Calculated properties

When thermal ALD of Ir on Ir(211) from Ir(cod)Cp, then H2O (doses: 10 Pa for 2 s then 100 Pa for 10 s, with 5 s purges, cod: 1,5-cyclooctadiene) is calculated with a mean-field microkinetic model on optB88-vdW//rev-vdW-DF2 (worse than guessing on published processes) (remark: this model missed its lab check; every site acts as a step edge in the model; the precursor already loosens a ligand as it lands; the model has no sink for the precursor's carbon, so any that stays limits growth; self-limited growth), the net areal density of Ir atoms added per cycle at 300 °C is 1.9 atoms/nm².